Calculated properties

Formula & Theory & Remark & Electronic reaction energy [eV] & Reaction free energy with each gas at 1 bar (200 °C) [eV] & Reaction free energy with each gas at 1 bar (300 °C) [eV] & Reaction free energy with each gas at 1 bar (400 °C) [eV] \\
\hline
overall reaction MoCl$_{5}$(g) + (5/2) SiH$_{4}$(g) = Mo(s) + (5/2) SiCl$_{2}$(g) + 5 H$_{2}$(g) & optB88-vdW//rev-vdW-DF2 & this method missed its lab check, putting depositions too far uphill & 0.40 & -2.31 & -2.81 & -3.33 \\
reaction RuCp2(g) + 20 N2O(g) → Ru(s) + 10 CO2(g) + 5 H2(g) + 20 N2(g) & RPBE//rev-vdW-DF2 & this method missed its lab check, putting depositions too far uphill & -47.92 & -59.13 & -61.11 & -63.14 \\